Calculated properties

At the B3LYP-D4/C-PCM level, aqueous-phase scission of the aluminum–oxygen bond in Al(OH)F(H2O)-OAl(OH)2(H2O) (a molecular model for Al2O3) by HCl (3 more waters included explicitly, 1 mol dm⁻³ etchant with its components already associated, metal first takes up the new ligand) (remark: this method missed its lab check; the metal has fewer neighbors than in many solids, so may react far more easily than its film; the metal may hold too few waters; ωB97M-V's barriers on metals are below measured ones; forms with a further bridge, which can be much lower, were left out) shows a ΔG(lower → upper point) at T = 25 °C using the barrier-determining pair from ωB97M-V of 65.0 kJ/mol.